We ran r2SCAN with half a core hole on an O atom (neighbours Ga at 1.83 Å (which has 4 O), Ga at 1.89 Å (4 O), In at 2.25 Å (6 O)) in amorphous indium gallium zinc oxide with an atomic ratio of In:Ga:Zn = 1:3:6 (defect-free, melt-quenched sample 5, broadened by 1 eV, energy scale aligned to the experimental peak of ZnO) (remark: such values missed their lab check; a learned potential made the glass) and found that its onset energy of the oxygen K-edge NEXAFS spectrum at the 0.25 Mb level is 532.58 eV, its O K-edge absorption centroid position in the 528–548 eV window is 538.89 eV, its O K-edge NEXAFS peak position (1st of 3) is 534.5 eV, its position of the 2nd of 3 oxygen K-edge absorption peaks is 536.6 eV and its O K-edge absorption peak energy (3rd of 3 peaks) is 545.1 eV. When an O atom (neighbours Ga at 1.78 Å (which has 4 O), In at 2.12 Å (6 O), In at 2.22 Å (6 O)) in amorphous oxide of In and Ga in the atomic ratio 1:2 (defect-free, melt-quenched sample 8, broadened by 1 eV, energy scale aligned to the experimental peak of ZnO) is calculated with r2SCAN with half a core hole (remark: such values missed their lab check; a learned potential made the glass), the onset energy of the oxygen K-edge NEXAFS spectrum at the 0.25 Mb level is 531.35 eV, the O K-edge absorption centroid position in the 528–548 eV window is 538.70 eV, the O K-edge NEXAFS peak position (1st of 3) is 534.4 eV, the position of the 2nd of 3 oxygen K-edge absorption peaks is 537.2 eV and the O K-edge absorption peak energy (3rd of 3 peaks) is 540.7 eV. We ran r2SCAN with half a core hole on an O atom (neighbours In at 2.03 Å (which has 5 O), In at 2.11 Å (5 O), In at 2.19 Å (4 O); 2.59 Å from the defect) at an O vacancy (charge +2; the missing O was bonded to 3 In; nearest metals In at 2.3 Å, In at 2.5 Å, In at 2.8 Å, In at 3.0 Å and In at 3.1 Å) in amorphous indium gallium zinc oxide with an atomic ratio of In:Ga:Zn = 4:1:1 (broadening of 1 eV, energy axis shifted so the ZnO peak matches experiment) (remark: such values missed their lab check; a learned potential made the glass) and found that its onset energy of the oxygen K-edge NEXAFS spectrum at the 0.25 Mb level is 530.78 eV, its O K-edge absorption centroid position in the 528–548 eV window is 538.28 eV, its O K-edge NEXAFS peak position (1st of 4) is 532.9 eV, its position of the 2nd of 4 oxygen K-edge absorption peaks is 535.7 eV, its O K-edge absorption peak energy (3rd of 4 peaks) is 537.9 eV and its oxygen K-edge absorption peak energy (4th of 4 peaks) is 545.6 eV. When the mean spectrum of 8 random O atoms in amorphous oxide of In and Zn in the atomic ratio 1:3 (defect-free, melt-quenched sample 5, broadened by 1 eV, energy scale aligned to the experimental peak of ZnO) is calculated with r2SCAN with half a core hole (remark: such values missed their lab check; a learned potential made the glass), the onset energy of the oxygen K-edge NEXAFS spectrum at the 0.25 Mb level is 531.73 eV, the O K-edge absorption centroid position in the 528–548 eV window is 538.74 eV and the oxygen K-shell absorption peak energy E_p (only peak) is 536.4 eV. When an O atom (neighbours Zn at 2.00 Å (which has 4 O), In at 2.03 Å (5 O), In at 2.23 Å (6 O), In at 2.39 Å (6 O); 2.11 Å from the defect) at an O vacancy (charge +2; the missing O was bonded to 4 In; nearest metals In at 1.8 Å, In at 2.4 Å, In at 2.9 Å, In at 3.0 Å and Zn at 3.2 Å) in amorphous oxide of In and Zn in the atomic ratio 5:1 (broadening of 1 eV, energy axis shifted so the ZnO peak matches experiment) is calculated with r2SCAN with a full core hole (remark: such values missed their lab check; a learned potential made the glass), the onset energy of the oxygen K-edge NEXAFS spectrum at the 0.25 Mb level is 531.46 eV, the O K-edge absorption centroid position in the 528–548 eV window is 538.19 eV, the O K-edge NEXAFS peak position (1st of 2) is 533.4 eV and the position of the 2nd of 2 oxygen K-edge absorption peaks is 537.4 eV.